Simulation summary

At the PET-OMAD-S (machine-learned potential) level, ZrPdAuAl [Imm2] (remark: doubtful: the cell and its end members may not have kept one structure) shows an energy of mixing from ZrAu2Al and ZrPd2Al in the Fm-3m structure of 0.324 meV/atom.